First-principles data

ZrFeNi2Pd2 (Imm2) by DFT (r2SCAN) -> mean interatomic distance between palladium and its 6 nearest neighbouring atoms 2.520 Å
PdPt2Zn2O8 (C2) by DFT (r2SCAN) -> mean interatomic distance between palladium and its 6 nearest neighbouring atoms 2.010 Å, mean interatomic distance between platinum and its 6 nearest neighbouring atoms 2.025 Å